Computed values

Crystal & Symmetry & System & Method & Remark & Bulk modulus K [GPa] & measured \\
\hline
ZrCuAl & P-62m, hexagonal & - & DFT-r2SCAN & - & 133 & - \\
ScPd6Te & P4/mmm & - & DFT-PBEsol & - & 166 & - \\
NaAgIn2Se4 & Aem2 & - & PET-MAD-S 1.6 (machine-learned potential) & - & 36 & - \\
CoNiAg2 & P-6m2, hexagonal & - & DFT-PBEsol & - & 159 & - \\
AgCu2PTe4 & I-42m, tetragonal & - & N12 & - & 53 & - \\
Ta2IrAl3 & P6_3/mmc, hexagonal & - & MACE-MPA-0 (machine-learned potential) & - & 192 & - \\
YAl2Hf3C5N & P1, triclinic & - & PET-OMAD-S (machine-learned potential) & - & 159 & - \\
NaAu5Zn & I-4m2, tetragonal & - & MACE-MPA-0 (machine-learned potential) & - & 88 & - \\
CrWNi10 & Cm, monoclinic & - & PET-OMat-S (machine-learned potential) & - & 207 & - \\
LiVPtCd & F-43m, cubic & - & DFT-PBEsol & - & 143 & - \\
Co3Pd2Ni & Imma, orthorhombic & - & PET-OMat-S (machine-learned potential) & doubtful: it relaxed to a cell whose proportions differ from the given one's by over 8% & 174 & - \\
Co5PtCu & I4mm, tetragonal & - & EAM (force field) & - & 171 & - \\
Al2SnS & I-42d, tetragonal & - & SevenNet-0 (machine-learned potential) & - & 61 & - \\
Zn3SiGe2C3S3 & P31c, trigonal & - & PET-OMat-S (machine-learned potential) & - & 110 & - \\
Ti2Ta2Nb2C3 & C2/m, monoclinic & - & MACE-MPA-0 (machine-learned potential) & - & 214 & - \\
NaBaCoH6 & F-43m & - & PET-OMat-S (machine-learned potential) & - & 34 & - \\
cubic perovskite KTaO3 & - & - & DFT-HSE06 & - & 212 & bulk modulus = 230 GPa \\
ZrRuFeGe & F-43m, cubic & - & DFT-PBEsol & - & 216 & - \\
Au2CuTiTe4 & I-42m & - & DFT-r2SCAN & - & 58 & - \\
Ga2AlAs2Bi & P3m1, trigonal & on the lattice of Ga2AlAs2Sb & DFT-r2SCAN & - & 69 & - \\
Sn2CdS3 & I4/mmm, tetragonal & - & DFT (LDA) & - & 63 & - \\
CdNi2Br6 & P-31m & - & DFT (LDA) & - & 32 & - \\
Co5Al4Sn & P4/mmm & - & PET-OMat-S (machine-learned potential) & - & 162 & - \\
InCdBi & Pnma, orthorhombic & - & MACE-MPA-0 (machine-learned potential) & - & 34 & - \\
Ba2BiCl & R-3m, rhombohedral & - & DFT-HSE06 & - & 20 & - \\
Ba2PtCoSb2 & P-6m2, hexagonal & - & MACE-MPA-0 (machine-learned potential) & - & 48 & - \\
Sr2ZrTiN4 & P4mm, tetragonal & - & DFT-PBEsol & - & 122 & - \\
Fe8Co4SiGe3 & P-43m, cubic & - & SevenNet-l3i5 (machine-learned potential) & - & 172 & - \\
Al2SSeTe & Cm, monoclinic & on the lattice of Ga2SSeTe & vdW-DF2 & - & 24 & - \\
CoNi5 & Cmmm, orthorhombic & - & EAM (force field) & - & 180 & - \\
TaFe2 & Fd-3m, cubic & - & PET-OMat-S (machine-learned potential) & - & 122 & - \\
Sc4CAs2 & I4/mmm, tetragonal & - & DFT-r2SCAN & - & 97 & - \\